First-principles data

rev-vdW-DF2 run on surface reaction Rh(CH2CHCH2)3_ads → Rh(CH2CHCH2)2(CH2CHCH)_ads + H_ads on Rh(111) with 5.1 × 10¹⁴ cm⁻² of preadsorbed H, slab area 1.57 × 10⁻¹⁴ cm² per cell finished: breaking C-H bond distance at the TS = 1.56 angstrom, transition-state imaginary-mode wavenumber with immobile slab atoms, sign dropped = 824 cm-1, q_ads(TS), net Bader charge = 0.06 e, ZPVE correction to the forward barrier height = -0.22 eV
rev-vdW-DF2 run on loss of one H atom from adsorbed CH2CH to the Ru(10-11) surface, leaving CH2C* and H* finished: breaking C-H bond distance at the TS = 1.56 angstrom, transition-state imaginary-mode wavenumber with immobile slab atoms, sign dropped = 765 cm-1, q_ads(TS), net Bader charge = -0.48 e, ZPVE correction to the forward barrier height = -0.10 eV
rev-vdW-DF2 run on reaction Mo(N(CH3)2)4* → Mo(CH3NCH2)(N(CH3)2)3* + H* on Mo(110) precovered with 1.7 N(CH3)2 per nm², slab area 1.75 × 10⁻¹⁴ cm² per cell finished: breaking C-H bond distance at the TS = 1.47 angstrom, transition-state imaginary-mode wavenumber with immobile slab atoms, sign dropped = 1153 cm-1, q_ads(TS), net Bader charge = -1.29 e, ZPVE correction to the forward barrier height = -0.19 eV
rev-vdW-DF2 run on CH2CCH2* + O* → CH2CCH* + OH* step on the (211) surface of Ir finished: breaking C-H bond distance at the TS = 1.37 angstrom, H–O distance in the transition state, forming bond = 1.23 angstrom, transition-state imaginary-mode wavenumber with immobile slab atoms, sign dropped = 1438 cm-1, q_ads(TS), net Bader charge = -0.65 e, ZPVE correction to the forward barrier height = -0.18 eV